First-principles data

Formula & Space group & Functional & Volume [Å^3/atom] \\
\hline
Ba4N2FCl & R-3m & r2SCAN-L & 25 \\